Simulation summary

| formula | space group | system | method | theoretical VBM–CBM gap [eV] |
|---|---|---|---|---|
| Au1 Sb1 Sn1(001) surface | #198 | film 6.6 angstroms in thickness | DFT-HSE06 | 0.00 |
| B1 Ni6 Sc2(111) surface | #225 | film 13.0 angstroms in thickness | DFT-HSE06 | 0.00 |
| Ca1 Cl6 Sb1 Tl1(11-20) surface | #149 | film 10.5 angstroms in thickness | mBEEF | 3.40 |
| perovskite lanthanum indate | - | - | DFT-HSE06 | 4.35 |